CsMgBr3 (10-10) surface (P63/mmc), 13.1 Å film by MACE-MPA-0 (machine-learned potential) => surface energy 0.09 J/m2
Li3Ba2NbN4 (C2/c), (001) surface, 14.3 Å film by r2SCAN+SOC (remark: doubtful: it includes the strain energy of another functional's geometry) => surface energy 0.93 J/m2
ScSbTe3 (Pnma), (010) surface, 8.4 Å film by BEEF-vdW (remark: doubtful: it includes the strain energy of another functional's geometry) => surface energy 0.36 J/m2
PdAg5 (0 1 0) surface (Cmmm), 12.0 Å film by PBEsol => surface energy 1.13 J/m2
Pd3Ge (0 1 0) surface (Pnma), 3.9 Å film by PET-OMat-S (machine-learned potential) => surface energy 1.36 J/m2
FeCo2Ni2 (11-20) surface (R3m), 6.1 Å film by r2SCAN => surface energy 2.39 J/m2
Zr2RuGa3 (10-10) surface (P63/mmc), 9.0 Å film by HSE06 (remark: doubtful: it includes the strain energy of another functional's geometry) => surface energy 1.63 J/m2
YbNi2Si2 (I4/mmm), (100) surface, 5.8 Å film by SevenNet-l3i5 (machine-learned potential) => surface energy 1.26 J/m2